cubic RhNiCuZn (F4̄3m); PBEsol; c44: 119.2 GPa; isotropic Poisson ratio (VRH): 0.392